{"compound": "CaCuIn5", "space_group": "P4/mmm", "method": "DFT-r2SCAN", "ħω_p [eV]": 6.49, "square root of the mean-square Fermi velocity [×10⁵ m/s]": 9.53, "electrical resistivity times electron MFP [×10⁻¹⁶ Ω m²]": 12.0, "lowest free-carrier plasma energy [eV]": 5.81, "largest intraband plasma frequency [eV]": 6.80, "ρλ product along the best axis [×10⁻¹⁶ Ω m²]": 11.4}
{"compound": "La2Pt4InSn", "space_group": "P-3m1", "method": "DFT-r2SCAN", "ħω_p [eV]": 4.66, "square root of the mean-square Fermi velocity [×10⁵ m/s]": 5.96, "electrical resistivity times electron MFP [×10⁻¹⁶ Ω m²]": 14.9, "lowest free-carrier plasma energy [eV]": 3.80, "largest intraband plasma frequency [eV]": 5.03, "ρλ product along the best axis [×10⁻¹⁶ Ω m²]": 13.1}
{"compound": "SrLaRh2N2", "space_group": "P-4m2", "method": "DFT-r2SCAN", "ħω_p [eV]": 4.69, "square root of the mean-square Fermi velocity [×10⁵ m/s]": 6.86, "electrical resistivity times electron MFP [×10⁻¹⁶ Ω m²]": 15.6, "lowest free-carrier plasma energy [eV]": 1.00, "largest intraband plasma frequency [eV]": 5.70, "ρλ product along the best axis [×10⁻¹⁶ Ω m²]": 10.6}
{"compound": "Pt19Ge12", "space_group": "C2", "method": "DFT-r2SCAN", "ħω_p [eV]": 2.37, "square root of the mean-square Fermi velocity [×10⁵ m/s]": 3.44, "electrical resistivity times electron MFP [×10⁻¹⁶ Ω m²]": 32.6, "lowest free-carrier plasma energy [eV]": 1.99, "largest intraband plasma frequency [eV]": 2.60, "ρλ product along the best axis [×10⁻¹⁶ Ω m²]": 28.5}
{"compound": "Sc2Pd2Au", "space_group": "C2/c", "method": "DFT-r2SCAN", "ħω_p [eV]": 3.24, "square root of the mean-square Fermi velocity [×10⁵ m/s]": 3.81, "electrical resistivity times electron MFP [×10⁻¹⁶ Ω m²]": 19.0, "lowest free-carrier plasma energy [eV]": 2.39, "largest intraband plasma frequency [eV]": 3.66, "ρλ product along the best axis [×10⁻¹⁶ Ω m²]": 15.4}
{"compound": "InGa2Al2", "space_group": "C2/m", "method": "DFT-r2SCAN", "ħω_p [eV]": 6.35, "square root of the mean-square Fermi velocity [×10⁵ m/s]": 9.72, "electrical resistivity times electron MFP [×10⁻¹⁶ Ω m²]": 12.8, "lowest free-carrier plasma energy [eV]": 5.12, "largest intraband plasma frequency [eV]": 7.85, "ρλ product along the best axis [×10⁻¹⁶ Ω m²]": 9.47}
{"compound": "Zr2Ti3Ir", "space_group": "P63/mmc", "method": "DFT-r2SCAN", "ħω_p [eV]": 2.46, "square root of the mean-square Fermi velocity [×10⁵ m/s]": 2.09, "electrical resistivity times electron MFP [×10⁻¹⁶ Ω m²]": 19.0, "lowest free-carrier plasma energy [eV]": 2.42, "largest intraband plasma frequency [eV]": 2.54, "ρλ product along the best axis [×10⁻¹⁶ Ω m²]": 18.9}
{"compound": "CrRhTiO6", "space_group": "P42nm", "method": "r2SCAN+U", "ħω_p [eV]": 1.18, "square root of the mean-square Fermi velocity [×10⁵ m/s]": 1.88, "electrical resistivity times electron MFP [×10⁻¹⁶ Ω m²]": 70.5, "lowest free-carrier plasma energy [eV]": 0.72, "largest intraband plasma frequency [eV]": 1.35, "ρλ product along the best axis [×10⁻¹⁶ Ω m²]": 54.5}
{"compound": "VMnP2", "space_group": "Pmc21", "method": "DFT-r2SCAN", "ħω_p [eV]": 1.38, "square root of the mean-square Fermi velocity [×10⁵ m/s]": 1.38, "electrical resistivity times electron MFP [×10⁻¹⁶ Ω m²]": 38.4, "lowest free-carrier plasma energy [eV]": 1.06, "largest intraband plasma frequency [eV]": 1.62, "ρλ product along the best axis [×10⁻¹⁶ Ω m²]": 28.2}
{"compound": "Na3Zn4F12", "space_group": "Im-3", "method": "DFT-r2SCAN", "ħω_p [eV]": 1.74, "square root of the mean-square Fermi velocity [×10⁵ m/s]": 2.34, "electrical resistivity times electron MFP [×10⁻¹⁶ Ω m²]": 41.0, "current spin polarization [%]": -87}
{"compound": "TbPtAl", "space_group": "Pnma", "method": "DFT-r2SCAN", "ħω_p [eV]": 3.50, "square root of the mean-square Fermi velocity [×10⁵ m/s]": 4.43, "electrical resistivity times electron MFP [×10⁻¹⁶ Ω m²]": 20.0, "lowest free-carrier plasma energy [eV]": 2.79, "largest intraband plasma frequency [eV]": 3.84, "ρλ product along the best axis [×10⁻¹⁶ Ω m²]": 17.3}
{"compound": "Ba2MgAu4Si3", "space_group": "P-4m2", "method": "DFT-r2SCAN", "ħω_p [eV]": 4.38, "square root of the mean-square Fermi velocity [×10⁵ m/s]": 6.77, "electrical resistivity times electron MFP [×10⁻¹⁶ Ω m²]": 18.4, "lowest free-carrier plasma energy [eV]": 3.88, "largest intraband plasma frequency [eV]": 4.61, "ρλ product along the best axis [×10⁻¹⁶ Ω m²]": 16.4}